TaNb6Al (R-3m, No. 166) was studied in phonons alone in r2SCAN, at 300 K, where its electron λ_mfp (300 K, r2SCAN) equals 2.4 nm.
Hf2B2N (R-3m, No. 166) was studied in phonons alone in r2SCAN, at 300 K, where its electron λ_mfp (300 K, r2SCAN) equals 11.9 nm.
Ti2ReOs (Fm-3m, No. 225) was studied in phonons alone in r2SCAN, at 300 K, where its electron λ_mfp (300 K, r2SCAN) equals 11.1 nm.
Within phonons alone in r2SCAN, at 300 K, ZrRhSn (F-43m, No. 216) is found to have an electron λ_mfp (300 K, r2SCAN) of 1.2 nm.
K (P63/mmc) was studied in phonons alone in r2SCAN, at 300 K, where its electron λ_mfp (300 K, r2SCAN) equals 67.1 nm.
Within phonons alone in r2SCAN, at 300 K, DyNiCuSi2 (P4/nmm, No. 129) is found to have an electron λ_mfp (300 K, r2SCAN) of 10.3 nm.
ScZrInN (P63mc, No. 186) was studied in phonons alone in r2SCAN, at 300 K, where its electron λ_mfp (300 K, r2SCAN) equals 16.6 nm.
KNaTaWO6 (R3m, No. 160) was studied in phonons alone in r2SCAN, at 300 K, where its electron λ_mfp (300 K, r2SCAN) equals 12.2 nm.
Sr15LaBi12Br4 (Im-3m, No. 229) was studied in phonons alone in r2SCAN, at 300 K, where its electron λ_mfp (300 K, r2SCAN) equals 6.4 nm.
Within phonons alone in r2SCAN, at 300 K, RbAg3Au2 (P6/mmm, No. 191) is found to have an electron λ_mfp (300 K, r2SCAN) of 20.2 nm.
LaNiGa2 (Cmcm, No. 63) was studied in phonons alone in r2SCAN, at 300 K, where its electron λ_mfp (300 K, r2SCAN) equals 6.1 nm.
ScTiNbB6 (R3m) was studied in phonons alone in r2SCAN, at 300 K, where its electron λ_mfp (300 K, r2SCAN) equals 38.3 nm.
LuTi2B4C (R-3m, No. 166) was studied in phonons alone in r2SCAN, at 300 K, where its electron λ_mfp (300 K, r2SCAN) equals 16.8 nm.
HfBeC (P63/mmc, No. 194) was studied in phonons alone in r2SCAN, at 300 K, where its electron λ_mfp (300 K, r2SCAN) equals 28.7 nm.
Within phonons alone in r2SCAN, at 300 K, Hf8Tl3PbC4 (Pmm2, No. 25) is found to have an electron λ_mfp (300 K, r2SCAN) of 17.0 nm.
Within phonons alone in r2SCAN, at 300 K, Nd2BiO (P4/nmm) is found to have an electron λ_mfp (300 K, r2SCAN) of 5.1 nm.
Pd5InAs (P4/mmm, No. 123) was studied in phonons alone in r2SCAN, at 300 K, where its electron λ_mfp (300 K, r2SCAN) equals 28.9 nm.
YPt3B (P4mm, No. 99) was studied in phonons alone in r2SCAN, at 300 K, where its electron λ_mfp (300 K, r2SCAN) equals 26.2 nm.
Within phonons alone in r2SCAN, at 300 K, Hf4AlC2 (Cmcm) is found to have an electron λ_mfp (300 K, r2SCAN) of 5.8 nm.
SmPd5Ag4 (Cmmm, No. 65) was studied in phonons alone in r2SCAN, at 300 K, where its electron λ_mfp (300 K, r2SCAN) equals 36.5 nm.
Zr2B2C (R-3m, No. 166) was studied in phonons alone in r2SCAN, at 300 K, where its electron λ_mfp (300 K, r2SCAN) equals 35.7 nm.
MgHfAgB3 (R-3m, No. 166) was studied in phonons alone in r2SCAN, at 300 K, where its electron λ_mfp (300 K, r2SCAN) equals 25.1 nm.
Within phonons alone in r2SCAN, at 300 K, K3LiTe (P-6m2, No. 187) is found to have an electron λ_mfp (300 K, r2SCAN) of 25.0 nm.
Within phonons alone in r2SCAN, at 300 K, Hf6NbN7 (R-3) is found to have an electron λ_mfp (300 K, r2SCAN) of 2.7 nm.
Within phonons alone in r2SCAN, at 300 K, LaInTe (P4/nmm, No. 129) is found to have an electron λ_mfp (300 K, r2SCAN) of 2.3 nm.
Within phonons alone in r2SCAN, at 300 K, Sc6RhN4 (I4/mmm, No. 139) is found to have an electron λ_mfp (300 K, r2SCAN) of 17.9 nm.
ScNbB4 (P6/mmm, No. 191) was studied in phonons alone in r2SCAN, at 300 K, where its electron λ_mfp (300 K, r2SCAN) equals 25.2 nm.
Within phonons alone in r2SCAN, at 300 K, MgHfB4 (P6/mmm, No. 191) is found to have an electron λ_mfp (300 K, r2SCAN) of 28.5 nm.
Within phonons alone in r2SCAN, at 300 K, Li4C4Bi (R-3m, No. 166) is found to have an electron λ_mfp (300 K, r2SCAN) of 17.0 nm.
Dy2Au2In (P4/mbm) was studied in phonons alone in r2SCAN, at 300 K, where its electron λ_mfp (300 K, r2SCAN) equals 4.2 nm.
Ti4ReOs3 (Im-3m, No. 229) was studied in phonons alone in r2SCAN, at 300 K, where its electron λ_mfp (300 K, r2SCAN) equals 25.2 nm.
La2NbRh3Be12 (P6/mmm, No. 191) was studied in phonons alone in r2SCAN, at 300 K, where its electron λ_mfp (300 K, r2SCAN) equals 6.7 nm.